Calculated properties

trigonal TaBrCl [P3m1]
functional: rVV10
remark: doubtful: the cells may be in different spin or electronic states, so their differences needn't come from the stated change
volume: 21.4 A^3/atom

C [Fd-3m], +2.25% shear strain between [001] and [110]
functional: r²SCAN+D3(BJ)-ATM
calculated smallest valence-to-conduction band gap at the same k-point: 5.525 eV
observed: unstrained C (diamond, Fd-3m): smallest direct gap = 7.02 eV (single crystal, 295 K, type IIb, optical)

tetragonal Ti₆IrPd [I4/mmm]
functional: PET-OMat-S (machine-learned potential)
ΔEf: -0.41 eV per atom

orthorhombic LaSi₅ [Immm]
functional: PET-OMAD-S (machine-learned potential)
ΔEf: -0.24 eV per atom